Calculated properties

Crystal, Case, Theory, Remark, Binding energy (positive if bound) relative to interstitial H 8.3 Å into the Si (Fermi level at the VBM of Si) [eV], Binding energy (positive if bound) relative to interstitial H 8.3 Å into the Si (Fermi level at mid-gap of Si) [eV], Binding energy (positive if bound) relative to interstitial H 8.3 Å into the Si (Fermi level at the CBM of Si) [eV]
In on Si's site with added H near the interface of SiO2 on Si(001) (model 3), 3.4 Å into the Si from interface 1, HSE06, one site in one model; not checked against measurements, 1.13, 1.23, 0.49